First-principles data

We ran r2SCAN meta-GGA on HgAu7 in No. 166 and found that its formation energy is 0.04 eV atom⁻¹.